Computed values

Ca on Sb's site in orthorhombic Sb2Se3 (Pnma) (on the 4c site with 6 Se neighbours at a mean 2.95 Å) was studied in hybrid DFT (HSE06), where its closest calcium–selenium distance, charge state +1 equals 2.93 Å, its displacement of Ca from the lattice site in charge state +1 equals 0.68 Å, its closest calcium–selenium distance, charge state -1 equals 2.92 Å and its displacement of Ca from the lattice site in charge state -1 equals 0.32 Å.
Ca_As in As2Se3 (arsenic selenide) (C2/m, #12) (Wyckoff letter i, multiplicity 4, bonded to 6 Se, mean bond length 2.68 Å) was studied in hybrid DFT (HSE06), where its closest calcium–selenium distance, charge state -1 equals 2.85 Å and its displacement of Ca from the lattice site in charge state -1 equals 0.20 Å.